First-principles data

With LDA, we obtain for triclinic HfWGeSiO₈ in P1̄ a formation energy of -2.8 eV per atom.
Calculations on tetragonal SrPbTiSnO₆ in P4/nmm with LDA (remark: doubtful: it includes the strain energy of another functional's geometry) yield a formation energy of -2.6 eV per atom.